First-principles data

## wurtzite GaN (space group P63mc), As on N's site next to Fe on Ga's site, charge +2, spin 5/2, about Cs symmetry, nucleus: Fe with 3 N at 1.91 Å and 1 As at 2.32 Å, part of the defect and with the most spin
r2SCAN on HSE06 geometries results
remark: transition-metal guests' couplings missed their lab check; a state with opposed spins is lower; not HSE06's ground state; not a gapped ground state in this method; the orbital term is left out, and may be large
⁵⁷Fe isotropic HFC constant: -5.82 MHz
anisotropic ⁵⁷Fe hyperfine coupling constant b (A∥ = a + 2b): -2.44 MHz